We ran DFT (r2SCAN) on neutral V_Hf in Hf2CuSi4 (space group No. 63) (site 4c at 0 0.05 0.25, Hf-rich) and found that its unrelaxed formation energy E_f is 4.24 eV and its variation of the total magnetic moment is 0.0 μB.

We ran hybrid DFT (HSE06) on the F_O-F_O associate in β-gallia (remark: shallow levels aren't counted) and found that its stable charge state for all Fermi levels in the gap is 2 e.

We ran DFT (r2SCAN) on the (001) surface of SmAsS (space group Pnma) (ending in As over SmS) and found that its isotropic surface stress f (tensile positive) is 0.3 N/m.

We ran r²SCAN+U+rVV10 on the (10-11) surface of CoBr2 (space group P-3m1) (ending in Br over Co, from the bulk band edges) and found that its conduction band minimum below the vacuum level is 4.81 eV.